With B3LYP-D4/C-PCM, we obtain for the first transition state in the aqueous cleavage of the Si-Si bond of SiH2(OH)-SiH2F (a cluster model of silicon) by water (3 further explicit waters, in pure water, associative path; at this point: Si-O forms and 2 H transfers) a length of the Si–Si bond to the leaving group of 2.319 Å, a magnitude of the imaginary vibrational frequency of 600 cm^-1, a Si···O distance for the bond being formed of 1.819 Å and a ∠(forming bond, bond to LG) of 101 degrees.